Calculated properties

At the DFT-PBEsol level, the cobalt nickel oxide Co3Ni2O8 [C2/m, monoclinic] shows a bulk modulus B of 172 GPa. According to hybrid DFT (HSE06), neutral interstitial H (H_i) in HCrO2 [Cc, monoclinic] (32-atom simulation cell) has a calculated largest Eg near the Fermi energy of 2.441 eV, a calculated energy separation between the highest filled and lowest empty states of 0.327 eV, a total spin magnetic moment of the cell of 1 Bohr magnetons and a max. atomic spin moment ms of 3.117 Bohr magnetons. When HCrO2 (phase not stated) is measured, the optical gap is 3.0 eV (n-type inner layer of passive film on Cr, pH 8.5 buffer, photocurrent spectroscopy).